First-principles data

Within GGA-PBE, KTlBr2 [P-3m1, #164] is found to have a density of 4.385 g/cm³, a mean distance to the nearest neighbour of 3.359 Å, a lattice constant a of 4.656 Å, a lattice constant c of 8.135 Å and a mean distance from the Br site to its 6 nearest neighbours of 3.371 Å.
In2Ga3Sb5 [I-4m2] was studied in PET-OMat-S+D3(BJ) (machine-learned potential), where its lowest optical phonon at the zone centre (negative if imaginary) equals 31.32 cm⁻¹.
Within GGA-PBEsol, PtPdNi2Si4 [Pm, #6] ((010) in-plane biaxial strain of +1.6%) is found to have a density of states within about 0.2 eV of the Fermi level of 0.286 states/eV per atom and a mean in-plane stress, positive in tension of 2.937 GPa.
WMo3S8 [Pmm2, #25] ((010) in-plane biaxial strain of +2%) was studied in PBE+D3(BJ), where its longest distance from Mo to its first shell of neighbours equals 2.422 Å and its strain normal to the (010) plane equals -0.655 %.
Within r²SCAN, ScAlNb2O8 [C222, #21] (ε_biax = +3.6% in the (010) plane, all other strains zero) is found to have a mean distance to the nearest neighbour of 2.005 Å, a shortest distance from Sc to its first shell of neighbours of 2.120 Å and a longest distance from Sc to its first shell of neighbours of 2.162 Å.
Within PET-MAD-S 1.6 (machine-learned potential), MgZnO2 [P3m1] (+1.5% biaxial strain in the (0001) plane) is found to have a volume of 12 Å³ per atom.
Within GGA-PBEsol, RbCl [Fm-3m, #225] (in the unit cell of KCl) is found to have a bulk modulus of 35 GPa. Experimentally, unstrained RbCl (NaCl structure, Fm-3m) has a bulk modulus of 15.6 GPa (298 K, adiabatic).
Na4HgAs2 [R-3m, #166] (in the unit cell of Na4HgP2) was studied in r²SCAN, where its lowest optical phonon at the zone centre (negative if imaginary) equals 26.05 cm⁻¹, its mean electronic relative permittivity equals 5.896 and its long-wavelength refractive index (mean over directions) equals 2.428.